Computed values

compound	system	functional	shortest central atom–ligand distance d(Rh–N) [Å]	longest Rh–N distance from the central atom to a ligand [Å]	shortest central atom–ligand distance d(Rh–C) [Å]	longest Rh–C distance from the central atom to a ligand [Å]	smallest C2H4-Rh-N angle [degrees]	largest C2H4-Rh-N angle [degrees]
gaseous Rh(iPr-amd)(C2H4)⁺	doublet, cation of: (N,N'-diisopropylacetamidinato)(ethylene)rhodium	ωB97X-D3(BJ)	1.885	2.040	2.165	2.178	110	176